DFT results

Calculations on Al2In2P3As (P3m1, No. 156) with BEEF-vdW (remark: without LO-TO splitting) yield a top zone-centre optical mode of 422 cm⁻¹.
Calculations on Zn6S3Se2Te (P3m1, No. 156) (+1.5% (0001) biaxial strain) with HSEsol+SOC (remark: without LO-TO splitting) yield a top zone-centre optical mode of 335 cm⁻¹.
With hybrid DFT (HSE06), we obtain for Cs2ZnF5 (P4/mmm, No. 123) (-1% (001) biaxial strain) (remark: without LO-TO splitting) a top zone-centre optical mode of 475 cm⁻¹.
Calculations on PbSiO3 (Pm-3m) (-3% biaxial strain in the (001) plane) with DFT-PBEsol (remark: doubtful: two programs disagree under PBEsol) yield a lowest optical phonon frequency at Γ (imaginary shown as negative) of -198.1 cm⁻¹.
With PET-OMAD-S (machine-learned potential), we obtain for ordered Si0.5Sn0.5 (Pmma, No. 51) (remark: without LO-TO splitting) a top zone-centre optical mode of 420 cm⁻¹.
With DFT-PBEsol, we obtain for SrZrO2Se (P4mm, No. 99) a lowest optical phonon frequency at Γ (imaginary shown as negative) of 111.5 cm⁻¹, an average electronic part of the relative permittivity of 5.281, a static refractive index n(0) averaged over directions of 2.298 and a Δn (n_e − n_o) of 0.219.
Calculations on KAg2RhF6 (R-3, No. 148) (in the RbAg2RhF6 lattice) with DFT-PBEsol (remark: without LO-TO splitting) yield a top zone-centre optical mode of 484 cm⁻¹.
With hybrid DFT (HSE06), we obtain for monoclinic wolframite-type copper(II) tungstate (P2/c, No. 13) (+1% (010) biaxial strain) (remark: not the ground state; doubtful: two programs disagree under PBEsol) a perpendicular strain ε_⊥ along the (010) normal of -0.771 %.
With MACE-MPA-0 (machine-learned potential), we obtain for Rb3RhH6 (Fm-3m, No. 225) an atomic volume of 16.0 Å³/atom.
With hybrid DFT (HSE06), we obtain for VRu5 (Cmmm) a near-Fermi-level density of states (DOS, window half-width ≈ 0.2 eV) of 0.777 states/eV per atom.
With DFT (r2SCAN), we obtain for LaRuSi (P4/nmm, No. 129) a calculated electronic band gap of 0.00 eV.
Calculations on VIr (Pm-3m, No. 221) with hybrid DFT (HSE06) yield a magnetic moment of 0.98 μB per atom.
Calculations on Sc2AgSn (Fm-3m) with SCAN yield a near-Fermi-level density of states (DOS, window half-width ≈ 0.2 eV) of 0.967 states/eV per atom and a Fermi-surface average of v_F of 2.169 10⁵ m/s.
With MS-PBEl, we obtain for Ca3PbSe4 (Pmmm, No. 47) an enthalpy of formation of -1.67 eV/atom.
With HSE06+D3(BJ), we obtain for GaAsSiSe (P3m1) a calculated electronic band gap of 1.00 eV.
Calculations on Cu2InBSe4 (I-4) with DFT (LDA) yield an atomic volume of 19.5 Å³/atom.
Calculations on Cd3SnS2Se2 (Cmmm, No. 65) with DFT (r2SCAN) yield a near-Fermi-level density of states (DOS, window half-width ≈ 0.2 eV) of 0.119 states/eV per atom.
With DFT (r2SCAN), we obtain for InGaAs2 (Cm) an atomic volume of 25.5 Å³/atom.
With DFT (r2SCAN), we obtain for W2PtAg (Amm2) an atomic volume of 15.8 Å³/atom.
With DFT (r2SCAN), we obtain for CsCl-type RhIn (Pm-3m, No. 221) (-1% (001) biaxial strain) (remark: without LO-TO splitting) a top zone-centre optical mode of 177 cm⁻¹.
Calculations on Ti4Ru (I4/m, No. 87) (in the Zr4Ru lattice) with DFT-PBEsol yield a lowest optical phonon frequency at Γ (imaginary shown as negative) of 21.17 cm⁻¹.
With hybrid DFT (HSE06), we obtain for Ta3TiW4 (Cmmm, No. 65) a calculated electronic band gap of 0.00 eV.
With hybrid DFT (HSE06), we obtain for WMo2 (P-1, No. 2) (remark: without LO-TO splitting) a top zone-centre optical mode of 272 cm⁻¹.
Calculations on CsCl-type cobalt monoaluminide with DFT (r2SCAN) yield a near-Fermi-level density of states (DOS, window half-width ≈ 0.2 eV) of 0.399 states/eV per atom and a Fermi-surface average of v_F of 3.132 10⁵ m/s.
Calculations on CaMgVI6 (P312) with rev-vdW-DF2 yield an enthalpy of formation of -1.35 eV/atom.
With PET-OMAD-S (machine-learned potential), we obtain for TiNbVBi (I4/mmm, No. 139) (+0.5% (100) biaxial strain) an atomic volume of 17.9 Å³/atom.
With r²SCAN+D3(BJ)-ATM, we obtain for SrCd3In6O12Te (R3m, No. 160) (remark: doubtful: it includes the strain energy of another functional's geometry) an enthalpy of formation of -1.54 eV/atom.
With M05-2X, we obtain for stannite CZGS (I-42m, No. 121) (-1.5% (001) biaxial strain) a calculated electronic band gap of 4.55 eV. Experimentally, unstrained Cu2ZnGeS4 (stannite, I-42m) has a band gap of 2.25 eV (300 K, direct).
With PET-OMAD-S+D3(BJ) (machine-learned potential), we obtain for C2ClNO (P-1, No. 2) (at 6 GPa) (remark: without LO-TO splitting) a top zone-centre optical mode of 2270 cm⁻¹.
With DFT-PBEsol, we obtain for Mo2CGe (R3m, No. 160) an atomic volume of 13.0 Å³/atom.
With DFT-PBEsol, we obtain for GdIr3Pt2 (P6/mmm, No. 191) (remark: without LO-TO splitting) a top zone-centre optical mode of 233 cm⁻¹.
With SevenNet-l3i5 (machine-learned potential), we obtain for Cd2ZrO4 (Pbam) an enthalpy of formation of -1.98 eV/atom.